DFT results

At the PBEsol level, the (100) surface of GaPRu2 (P2_1) (film thickness 4.7 Å) shows a mean distance to the nearest neighbour of 2.368 Å, a distance between the film's outermost nuclei of 3.826 Å and a shortest distance between two atoms of 2.283 Å.
According to LDA, lead zirconate titanate 50/50 (Pb2ZrTiO6) (I4mm) has a calculated widest gap near the Fermi level of 2.127 eV and a calculated gap between filled and empty levels of 2.127 eV.